Calculated properties

With r2SCAN+rVV10, we obtain for KCa3GaAl2Ge3O14 (Cm) an energy above competing phases of 69 meV/atom.

Calculations on LiNbO3-type FeScO$_3$ with r2SCAN+U yield a largest longitudinal piezoelectric strain coefficient of 5.2 pC/N, a largest longitudinal piezoelectric stress coefficient of 1.35 C/m², a largest transverse coefficient e31,f of a clamped film of 0.24 C/m², a hydrostatic piezoelectric coefficient of 4.9 pC/N, a least principal strain coefficient in a field along the polar axis of -0.2 pC/N and a largest piezoelectric shear coefficient of 5.8 pC/N.